Within r2SCAN+rVV10, BiPtO4 (space group #2) is found to have an energy of formation of -0.92 eV per atom.
Within r²SCAN, MoC (space group #105) is found to have an energy of formation of -0.14 eV per atom. As measured, MoC (simple hexagonal, P-6m2) has a formation enthalpy of -8.4 kJ/mol (298 K).